DFT results

tetragonal U2NBiSe2 [P-4m2, No. 115]
functional: DFT (r2SCAN)
formation enthalpy: -0.72 eV/atom

AlGaNAs [Pmm2], Pmm2 order with 44% unlike pairs
functional: PET-OMAD-S (machine-learned potential)
atomic volume: 16.1 Å³/atom

orthorhombic Al4Ni2IrRu [Pmm2, No. 25], under biaxial strain of +2.25% in the (001) plane
functional: DFT-PBEsol
remark: doubtful: the k-mesh, or the interpolation on it, may be too coarse
D(E) averaged from about 0.2 eV below to about 0.2 eV above EF: 0.434 states/eV per atom

Ni [Fm-3m]
functional: EAM (force field)
longitudinal acoustic velocity (polycrystalline average): 5.730 km s⁻¹
polycrystalline transverse sound velocity: 3.092 km s⁻¹
elastic Debye temperature θD: 463.4 K
measured: longitudinal speed of sound 6040 m/s (298 K), transverse speed of sound 3 km/s (approximate), Debye temperature 375 K (fcc, mean value)

hexagonal Ni2Ir3La [P6/mmm, No. 191]
functional: BLYP
remark: doubtful: it includes the strain energy of another functional's geometry
formation enthalpy: -0.45 eV/atom

CuTePSe [R3m]
functional: hybrid DFT (HSE06)
theoretical density: 5.146 g/cm³
average nearest-neighbor distance ⟨dNN⟩: 2.451 Å
a-axis length: 4.344 Å
c: 17.84 Å
avg. NN distance at the P site (4 neighbors): 2.518 Å

trigonal ZnHg2Cd3Te6 [P3m1, No. 156]
functional: MACE-MPA-0 (machine-learned potential)
Hill-averaged shear modulus GH: 12.89 GPa
E_VRH: 34.41 GPa
elastic tensor component C11: 53.33 GPa
elastic tensor component C12: 29.64 GPa
elastic tensor component C13: 20.78 GPa
elastic tensor component C33: 63.39 GPa

tetragonal PtRhScMg [P4/nmm, No. 129]
functional: hybrid DFT (HSE06)
calculated energy gap: 0.00 eV